amorphous SiO2 with 4.1 OH/nm², band of the bend of OH bonded to Si (mixed with the motion of the slab's own bonds; the higher in wavenumber of 2 such; one mode per cell) at the reacting site before the step O-H* + SiH2I2 → O-SiH2I* + HI, cell covering 1.5 square nanometres | r2SCAN+rVV10 (remark: not checked against measurements; one small patch, and a learned potential made the glass; less sure, as it couples to atoms that were held) | integrated IR absorption intensity per cell, polarised along the surface normal 79 km/mol